Compound & Case & Method & Remark & Result \\
\hline
grain-boundary Zn in fcc Cu, S11 (113)[1$\bar{1}$0] symmetric tilt boundary & one segregated atom for every 0.85 nm² of boundary & RPBE & the same calculation in r2SCAN missed its lab check & minimum segregation energy over all sites, relative to a substitutional site in bulk Cu (negative if bound) -0.07 eV \\
Au at the coincidence interface of Cu(111) with N-terminated TiN(111) & substituting on the most open Cu site, one solute atom per 0.66 nm², matched at 4:3 surface cells, rotated by 30°, TiN strained by -2.4% and -2.4% & DFT-r2SCAN & not checked against measurements; an idealized interface, with no sites tried inside the TiN & E$_{seg}$ vs. substitutional solute in bulk Cu (E$_{seg}$ < 0: segregation favored) 0.01 eV \\
interfacial Nb in the Cu(111)/Si$_3$N$_4$(0001) coincidence interface (beta polymorph of Si$_3$N$_4$) & solute at the most open of the Cu sites, 0.50 nm² of interface per solute, matching 9:1 surface unit cells, rotated 0°, Si$_3$N$_4$ at -0.3% and -0.3% strain & DFT-r2SCAN & not checked against measurements; an idealized interface, with no sites tried inside the Si3N4; the solute relaxes over 1 Å off that site & E$_{seg}$ vs. substitutional solute in bulk Cu (E$_{seg}$ < 0: segregation favored) -0.24 eV \\
Al at the coincidence interface of Cu(111) with Al-terminated wurtzite AlN(0001) & interfacial solute density of one atom per 0.72 nm², 13:9 surface cells in coincidence at 13.9°, AlN side strained by -2.2% and -2.2% & DFT-PBEsol & not checked against measurements; an idealized interface, with no sites tried inside the AlN & minimum segregation energy over all sites, relative to a substitutional site in bulk Cu (negative if bound) 0.01 eV \\
W at the coincidence interface of Cu(111) with bcc Ta(110) & interfacial solute density of one atom per 0.78 nm², 14:10 surface cells in coincidence at 10.2°, tantalum layer strained by 3.1% and -2.7% & DFT-PBEsol & not checked against measurements; an idealized interface, with no sites tried inside the Ta & minimum segregation energy over all sites, relative to a substitutional site in bulk Cu (negative if bound) -1.12 eV \\
Ag-segregated Cu(111)/Ti(0001) coincidence interface & substituting on the most open Cu site, one solute atom per 0.66 nm², matched at 4:3 surface cells, rotated by 30°, Ti strained by -0.6% and -0.6% & DFT-r2SCAN & not checked against measurements; an idealized interface, with no sites tried inside the Ti & E$_{seg}$ vs. substitutional solute in bulk Cu (E$_{seg}$ < 0: segregation favored) -0.07 eV \\
S at the Cu(111)/h-BN interface (coherent, 2 BN layers) & interfacial solute density of one atom per 0.66 nm², 1:1 surface cells in coincidence at 0°, BN side strained by 0.7% and 0.7% & r2SCAN+rVV10 & not checked against measurements; an idealized interface, with no sites tried inside the BN & minimum segregation energy over all sites, relative to a substitutional site in bulk Cu (negative if bound) -1.53 eV \\
Al at the Cu(111)/Ta-terminated rock-salt TaN(111) coincidence interface & solute occupying an Cu site 1.2 Å from the interface plane, one per 0.72 nm², surface cells matched 13:9, rotated by 13.9°, TaN strained -2.3% and -2.3% & DFT-r2SCAN & not checked against measurements; an idealized interface, with no sites tried inside the TaN; the partner has distorted & E$_{seg}$ vs. substitutional solute in bulk Cu (E$_{seg}$ < 0: segregation favored) -0.14 eV \\